| Crystal | Space group | System | Functional | Ionization potential (IP) [eV] |
|---|---|---|---|---|
| Sr4Cu2ScInO6Se2 | P21/m | (001) surface | r²SCAN | 5.25 |
| Rb2MoO4 | Pnma | (013) surface | GGA-PBEsol | 6.24 |